crystal; symmetry; method; ΔE_f [eV/atom]
rhombohedral PdBa2Te; R-3m, #166; DFT-HSE06; -1.25
orthorhombic Sn2CsF5; Fmm2, #42; r2SCAN+rVV10; -2.61